Simulation summary

compound & system & functional & remark & percolation barrier for migration, referenced to the deepest site, charge +1 [eV] \\
\hline
interstitial H in amorphous SnO2 & 156-atom sample no. 3 & DD-PBE0 & a learned potential made the glass; the activation energy is too high, to judge by measurements on In-Ga-Zn oxides & 1.21 \\
hydrogen interstitial (H_i) in amorphous In-Sn oxide with In:Sn = 5:1 & averaged over samples & DD-PBE0 & a learned potential made the glass; the activation energy is too high, to judge by measurements on In-Ga-Zn oxides & 1.41 \\
H interstitial in amorphous In-Ga-Mg-O (In:Ga:Mg = 1:1:1) & 154-atom model no. 2 & HISS & a learned potential made the glass; the activation energy is too high, to judge by measurements on In-Ga-Zn oxides & 1.19 \\